DFT results

Formula  Space group  System  Method  Density of states N(E) averaged over approximately EF ± 0.4 eV [states/eV per atom]
WTi2  I4/mmm, No. 139  neutral B in an interstitial position, 27-atom cell  r²SCAN  1.228
IrGe4  P3121, No. 152  In dopant on a Ge site (site 2 of 3), 1 in 24  r²SCAN+rVV10  0.235
Ti3Mo3PtAl  R3  -  r²SCAN+SOC  0.870
Sn3GaRh4La2  P-4m2, No. 115  neutral Rh-site vacancy (site 2 of 3), 30-atom cell  HSE06  0.486
Sr5Si2As  I4/mcm, No. 140  neutral Si-site vacancy, 32-atom cell  HSE06  0.333
Ir7V  Fm-3m, No. 225  neutral vanadium-on-Ir antisite defect (next to 10 Ir and 2 V), 32-atom cell  PBEsol  0.843
NbScAs  P4/nmm, No. 129  Sn dopant on a Nb site, 1 in 8  PBEsol  0.622
Ti3S  Cmcm  Cl substituting for S, 1 in 6  N12  0.895
Al6Au3Sr2  P-62m, No. 189  -  vdW-DF2  0.432
Al6Ga2N5P3  Cm, No. 8  Ge dopant on a P site (site 1 of 3), 1 in 9  HSE06  0.064
Cu4ScCa3  P4/mmm, No. 123  -  WC  0.722
dizirconium silicide  I4/mcm, No. 140  Re dopant on a Si site, 25% Re  r²SCAN+SOC  0.811